{"compound": "Ca₂Pd₄Ge₃Si", "space_group": "C222", "system": "hafnium substituting for calcium, 1-in-6 replacement", "method": "BEEF-vdW", "density of states within about 0.4 eV of the Fermi energy [states/eV per atom]": 0.473}
{"compound": "CaPdAs₂", "space_group": "P2₁/m", "system": "germanium substituting for arsenic (4-fold site), 1-in-16 replacement", "method": "r2SCAN+SOC", "density of states within about 0.4 eV of the Fermi energy [states/eV per atom]": 0.338}
{"compound": "Pd₃Ag₁₃", "space_group": "Amm2", "system": "zinc substituting for palladium (next to 11 Ag and 1 Pd), 1-in-6 replacement", "method": "vdW-DF3-opt1", "density of states within about 0.4 eV of the Fermi energy [states/eV per atom]": 0.284}
{"compound": "Ta₂Ni₃", "space_group": "P4/nmm", "system": "niobium substituting for tantalum (10-fold site), 1-in-16 replacement", "method": "HISS", "density of states within about 0.4 eV of the Fermi energy [states/eV per atom]": 0.302}
{"compound": "ZrGaSe", "space_group": "P4/nmm", "system": "sulfur substituting for selenium, 1-in-8 replacement", "method": "DFT-LDA", "density of states within about 0.4 eV of the Fermi energy [states/eV per atom]": 0.509}
{"compound": "Hf₅ZrRu₆", "space_group": "Cmmm", "system": "neutral missing hafnium atom (site 1 of 3), cell size N_atoms = 36", "method": "BEEF-vdW", "density of states within about 0.4 eV of the Fermi energy [states/eV per atom]": 0.310}
{"compound": "CaCuO₂", "space_group": "Cmmm", "method": "r2SCAN+D4", "density of states within about 0.4 eV of the Fermi energy [states/eV per atom]": 0.271}
{"compound": "Nb₂Si₃C₅", "space_group": "P3m1", "system": "nitrogen substituting for carbon (site 3 of 5), 1-in-20 replacement", "method": "hybrid DFT (HSE06)", "density of states within about 0.4 eV of the Fermi energy [states/eV per atom]": 0.227}
{"compound": "Nb₁₄ZnSn", "space_group": "P4/mmm", "method": "optPBE-vdW", "density of states within about 0.4 eV of the Fermi energy [states/eV per atom]": 1.071}
{"compound": "Mg₁₄CuAl", "space_group": "P6̄m2", "system": "neutral aluminum interstitial, cell size N_atoms = 48", "method": "MS0", "density of states within about 0.4 eV of the Fermi energy [states/eV per atom]": 0.352}
{"compound": "CuGaSn₃O₈", "space_group": "Cm", "method": "rev-vdW-DF2", "density of states within about 0.4 eV of the Fermi energy [states/eV per atom]": 0.389}
{"compound": "LiCa₂RuO₆", "space_group": "P2₁/c", "system": "neutral antisite lithium on the ruthenium sublattice, cell size N_atoms = 40", "method": "MGGAC", "density of states within about 0.4 eV of the Fermi energy [states/eV per atom]": 0.325, "spin polarization near EF [%]": 25.07, "total spin moment ms of the cell [μB]": 0.993, "maximum local spin moment [μB]": 0.684}